Calculations on the reaction MoCp(NO)* → Mo(NO)* + (Cp)* on Mo(321) with harmonic transition-state theory on RPBE//rev-vdW-DF2 (remark: a ligand is bound by another atom than usual; DFT didn't follow the whole path) yield a log10 of the backward rate constant in s⁻¹ (300 °C, per site at unit coverages) of 3.5.

Calculations on the reaction HCO* → CH* + O* on Co/Si-terminated CoSi(100) precovered with 13.7 Si per nm² (1.17 nm² cell) with harmonic transition-state theory on rev-vdW-DF2 (remark: this method missed its lab check on clean surfaces' barriers; the barrier may be far too high, as the path may not begin at the reactant's lowest pose) yield a log10 of the backward rate constant in s⁻¹ (300 °C, per site at unit coverages) of -8.8.

Calculations on the reaction SiH* → H* + Si* on Ru(10-15) with harmonic transition-state theory on rev-vdW-DF2 (remark: this method missed its lab check on barriers) yield a log10 of the backward rate constant in s⁻¹ (300 °C, per site at unit coverages) of 9.4.

With harmonic transition-state theory on RPBE//rev-vdW-DF2, we obtain for Co(tmeda)Cl2 + Al(CH3)2 → Co(tmeda)Cl + Al(CH3)2Cl with each species adsorbed on Al/Co-terminated CoAl(110) (tmeda: tetramethylethylenediamine) (remark: only an estimate, as no saddle converged) a log10 of the backward rate constant in s⁻¹ (300 °C, per site at unit coverages) of 1.4.

Calculations on the reaction Mo(NH3)(Cp)* → Mo(Cp)* + NH3* on Mo/N-terminated β-Mo2N(001) with harmonic transition-state theory on r²SCAN+rVV10//rev-vdW-DF2 (remark: the same calculation in rev-vdW-DF2 missed its lab check on barriers; the program warned about an electronic state) yield a log10 of the backward rate constant in s⁻¹ (300 °C, per site at unit coverages) of 5.8.

Calculations on the reaction Al(CH3CH(CH2)CH3)3Br* + TiBr3* → Al(CH3CH(CH2)CH3)2Br* + Ti(CH3CH(CH2)CH3)Br3* on Al-terminated Al3Ti(110) with harmonic transition-state theory on r²SCAN+rVV10//rev-vdW-DF2 (remark: the same calculation in rev-vdW-DF2 missed its lab check on barriers; may include the slab's own magnetism) yield a log10 of the backward rate constant in s⁻¹ (300 °C, per site at unit coverages) of 2.9.

Calculations on Al(CH3)2Cl(ads) + Ti(CH3)Cl3(ads) → Al(CH3)2Cl2(ads) + Ti(CH3)Cl2(ads) on Al-terminated γ-TiAl(110) with harmonic transition-state theory on RPBE//rev-vdW-DF2 (remark: may include the slab's own magnetism; the saddle is only one stage's, and another may be higher; DFT didn't follow the whole path) yield a log10 of the backward rate constant in s⁻¹ (300 °C, per site at unit coverages) of 7.5.

Calculations on the elementary step SiH2F* + * → SiHF* + H* on Rh(211) with harmonic transition-state theory on rev-vdW-DF2 (remark: this method missed its lab check on barriers) yield a log10 of the backward rate constant in s⁻¹ (300 °C, per site at unit coverages) of 6.4.